Simulation summary

H-passivated Si(100)-2×1 with each dimer atom bonded to one H, reaction Si-H* + MoOCl4 → Si-Cl* + MoHOCl3, supercell area of 1.18 nm² / r2SCAN+rVV10 / Si-Cl distance at the transition state (a bond that the reaction forms) 2.23 Å / Mo-H distance at the transition state (a bond that the reaction forms) 1.80 Å / Si-H distance at the transition state (a bond that the reaction breaks) 1.86 Å / lower bound on the transition state's imaginary frequency 74 cm-1